DFT results

LaPt3Cd4 in No. 123 by DFT-PBEsol => magnetic moment 0.00 μB/atom
Rb2NbO3F in No. 8 by DFT-PBEsol => magnetic moment 0.00 μB/atom
BaMo2As2 in No. 148 by r²SCAN+rVV10 => magnetic moment 0.00 μB/atom
Ti2NbRe in Fm-3m by DFT (r2SCAN) => magnetic moment 0.00 μB/atom
Hg5Al in No. 194 by DFT (r2SCAN) => magnetic moment 0.00 μB/atom
Na6NHBr2 in Fm-3m by DFT (r2SCAN) => magnetic moment 0.00 μB/atom
RbAg3Te2 in No. 12 by r²SCAN+rVV10 => magnetic moment 0.00 μB/atom
RbInMo2O8 in R-3 by DFT (r2SCAN) => magnetic moment 0.00 μB/atom
ZrCo3B2 in No. 191 by DFT (r2SCAN) => magnetic moment 0.00 μB/atom
Sr2CdZnO4 in Cm by DFT (r2SCAN) => magnetic moment 0.00 μB/atom
La2Zn17 in No. 166 by DFT (r2SCAN) => magnetic moment 0.00 μB/atom
Rh4AgIn24Sn4 in No. 83 by DFT (r2SCAN) => magnetic moment 0.00 μB/atom